DFT results

At the ωB97X-D3(BJ) level, gas-phase ligand exchange between GaH2(CH3) and AlH3 to form GaH3 and AlH2(CH3) shows a reaction entropy change ΔS at 298 K and a pressure of 1 bar of 1.1 J/(mol K) and a zero-point vibrational energy contribution to the heat of reaction of -0.4 kJ mol⁻¹. According to HSE06 on r2SCAN geometries, a Zn atom (bonded to 4 O; 3.36 Å from the defect) at an O vacancy (charge +2; the missing O was bonded to 1 Ga and 3 Zn; nearest metals Zn at 2.1 Å, Ga at 2.3 Å, Zn at 2.5 Å, Zn at 2.7 Å and Zn at 2.9 Å) in amorphous gallium-zinc oxide (1:2 Ga:Zn) (remark: such values missed their lab check; a learned potential made the glass; includes a lasting rearrangement of the glass) has a ⁶⁷Zn quadrupolar coupling constant C_Q of -21.9 MHz. According to PBE0-D3(BJ)//ωB97X-D3(BJ), the vapor-phase conversion of Al(C2H5)3 and NH2 into Al(C2H4)(C2H5)2 and NH3 by an abstraction mechanism (remark: the same calculation in ωB97M-V missed its lab check on activation energies; the saddle lies below the separated products) has an enthalpic barrier at 298 K from infinitely separated reactants along the doublet reaction path of -111.8 kJ mol⁻¹. At the r2SCAN+rVV10 level, the reaction Ge-Se + NH3 → Ge-NH2 + H-Se of one molecule with one Ge-Se bond in amorphous GeSe (at one 2.4 Å bond picked as typical, with the attacked Ge bonded to 2 Se and 2 Ge, and the leaving Se to 2 Ge at an angle of 96° to the bond, in the product) (remark: a learned potential made the glass; other bonds change too; the attacked bond doesn't fully break) shows a Bader effective charge of the Ge being attacked of 0.60 e, an AIM charge on the departing selenium atom of -0.18 e, a Bader charge of the molecule-derived N of -1.38 e and a net atomic charge of the transferred H from Bader analysis of 0.00 e. At the DD-PBE0 on HSE06 geometries level, the Ta-La pair (Ta_Hf–La_Hf) in ferroelectric orthorhombic HfO2 (charge +1, spin 1/2, about C1 symmetry) (remark: a lower, rearranged state exists; the electron may be partly the host's own) shows a summed spin population Σρ(Hf) of -0.02 electrons, a summed spin population Σρ(La) of 0.03 electrons, a summed spin population Σρ(O) of 0.99 electrons and a summed spin population Σρ(Ta) of 0.00 electrons. At the DD-PBE0 on HSE06 geometries level, Al on Hf's site next to Sc on Hf's site in HfZrO4 [Pc] (polar orthorhombic phase, Hf and Zr in alternate (001) planes, charge -1, spin 1/2, about C1 symmetry, nucleus: Hf with 7 O at 2.03 to 2.31 Å, 4.81 Å from the atom with the most spin) (remark: this charge is never the stable one) shows a Voronoi spin population of the atom of 0.001 electrons. At the HSE06 ΔSCF on r2SCAN+rVV10 geometries level, a C atom (in C2H4O; bonded to H, O and C, and to O of the surface) of reacted MeCHO (turned into C2H5O2 (with OH from the slab, on Ti)) on hydroxylated anatase TiO2(001), with 4.7 terminal OH per nm² (coverage 0.78 per nm²) (remark: the real surface's full reconstruction is left out; other products may be lower) shows a C 1s core ionization energy (relative to the vacuum level of the surface with no adsorbate, calibrated using one experimental peak) of 293.25 eV. At the r²SCAN level, interstitial Fe in beta-Si3N4 [P63/m] (neutral, 2 unpaired electrons) (remark: rough, as an atom is too loosely held to be harmonic) shows an on-site IFC of Fe (softest axis) of 1.8 eV/Å², a middle eigenvalue of the on-site force-constant matrix of Fe of 1.8 eV/Å² and an on-site spring constant k_max of iron in the direction of greatest stiffness of 2.3 eV/Å².